monoclinic Pd₃NiTiZrHfAs₄ (space group Pm) / r2SCAN / abs(C_Q) for Zr: 11.1 MHz / frequency of the uppermost Zr NQR line: 3.30 MHz / titanium electric field gradient (V_zz): -1.64 ×10²¹ V/m² / quadrupole asymmetry parameter for titanium: 0.40 / abs(C_Q) for Ti: 9.80 MHz / frequency of the uppermost Ti NQR line: 2.06 MHz
tetragonal HfMgSb (space group P4/nmm) / r2SCAN / average interband dielectric loss factor ε″ over the 800–2500 nm band: 3.7